When substitutional Zn on the C site in 4H-SiC (space group No. 186) (4H polytype, hexagonal (h) C site, neutral, 2 unpaired electrons) is calculated with PBEsol (partly with r2SCAN force constants) + T-matrix (remark: not checked against measurements; leaves out scattering by the defect's spin or reorientation; from a small supercell, whose images affect the defect strongly; sensitive to a small gap between the defect's levels), the lowest resonant phonon-scattering frequency, sharp or broad, from the scattering phase shifts is 3.5 THz.